{"compound": "C10H10Cl4N2Pt", "space_group": "C2/m", "method": "r²SCAN+D3(BJ)", "calculated band gap [eV]": 0.97}
{"compound": "Cs2Ag2HfS4", "space_group": "C222", "system": "on the lattice of Cs2Na2HfS4", "method": "evGW@r²SCAN", "calculated band gap [eV]": 3.58}
{"compound": "Ag2PbSnO4", "space_group": "P-6m2", "method": "DFT-PBEsol", "remark": "doubtful: the gap is so narrow that the bands may be crossed or inverted", "calculated band gap [eV]": 0.05}
{"compound": "Ga2SeS", "space_group": "P2/m", "system": "-1% uniaxial strain along [010]", "method": "optB86b-vdW", "calculated band gap [eV]": 1.29}